| formula | space group | system | method | remark | result |
|---|---|---|---|---|---|
| tetragonal TaW3Si8 | P4/mmm | Nb replacing W (site 2 of 2), site fraction 1/6 | DFT (r2SCAN) | doubtful | substitution energy E_sub -0.4 eV |
| SnSb2Te4 | - | Bi substituting for Sb in a sheet, 1 in 8 | DFT (PBEsol) | - | IP 4.9 eV |
| monoclinic ZrSnSe2Te2 | P2/m | freestanding sheet, 2 layers thick | DFT (LDA) | - | workfunction 5.5 eV |
| cubic GeCSn14 | F-43m | - | DFT (r2SCAN) | - | DOS near E_F (about ±0.4 eV) 0.216 states/eV per atom; energy relative to the composition-weighted average of GeSn7 and CSn7 in their P-43m forms 13.30 meV/atom |
| cubic CoCu2(311) surface | Fm-3m | thickness t = 6.6 Å | DFT (PBEsol) | - | avg. NN distance r_NN 2.366 Å; separation of the film's two opposite outermost atomic planes 4.858 Å; separation of the closest pair of atoms 2.323 Å |
| Tl2InGaSe4 | I-42m | - | HSE06@PBE | - | calculated bandgap 1.2 eV |
| trigonal SiC | P3m1 | P replacing C (site 1 of 5), site fraction 1/20 | DFT (PBE) | - | unit-cell edge length a 3.130 Å; length of lattice vector c 12.80 Å; average distance from the dopant site to its 4 nearest neighbors 2.170 Å; ΔV/V (per-atom volumes) 2.904 % |
| cubic ZrNi5 | F-43m | Co replacing Ni (16-fold site), site fraction 1/20 | DFT (r2SCAN) | doubtful | DOS near E_F (about ±0.4 eV) 0.786 states/eV per atom; electron spin polarization in an energy window around E_F -40.91 %; total spin moment m_s of the cell 6.831 μ_B |
| monoclinic BiSbTe3 | P2_1/m | - | DFT (LDA) | doubtful: the gap is so narrow that the bands may be crossed or inverted | calculated bandgap 0.0 eV |
| tetragonal YSc2InN4(100) surface | I-4m2 | thickness t = 11.5 Å | DFT (PBEsol) | - | surface energy γ 1.1 J/m2 |
| orthorhombic CuS | Cmcm | (001) surface, 13.7 Å film | DFT (PBE) | - | avg. NN distance r_NN 2.218 Å; separation of the film's two opposite outermost atomic planes 10.90 Å; separation of the closest pair of atoms 2.181 Å |
| rhombohedral LiGeSi(11-20) surface | R3m | thickness t = 11.6 Å | r²SCAN+D3(BJ)-ATM | - | workfunction 4.4 eV |
| Zr2InN MAX phase | - | Zn replacing In, site fraction 1/8 | DFT (PBEsol) | - | DOS near E_F (about ±0.4 eV) 0.389 states/eV per atom |
| rhombohedral Cd2TiSnO6 | R3 | - | SevenNet-l3i5 (machine-learned potential) | - | arithmetic mean of the Voigt and Reuss shear moduli 38.99 GPa; VRH-averaged elastic modulus E 106.7 GPa; Γ-point frequency of the computational cell's topmost phonon branch 617.6 cm-1; Poisson's ratio (Voigt–Reuss–Hill average) 0.368; polycrystalline longitudinal sound velocity 5.473 km s⁻¹; aggregate shear-wave velocity V_S 2.500 km s⁻¹ |
| trigonal MgHgZn2S4 | P3m1 | - | mBJ | - | calculated maximum gap around the Fermi energy 2.086 eV; calculated ε(lowest unoccupied) − ε(highest occupied) 2.086 eV |
| beta-GaSe | P6_3/mmc | neutral Ga vacancy, Se-rich limit, 32-atom supercell | PBEsol+D3(BJ) | doubtful: it includes the strain energy of another functional's geometry | formation energy 1.5 eV |